Mg18Ni8ZnGaSb8Te12 in Pm
functional: r2SCAN+rVV10
density: 5.57 g/cm³
energy above competing phases: 46 meV/atom
cohesive energy: 3.36 eV/atom
states at Fermi level: 0.22 per eV per atom

PaPd₆Sn in Fm-3m
functional: r2SCAN
volume: 16.7 Å³/atom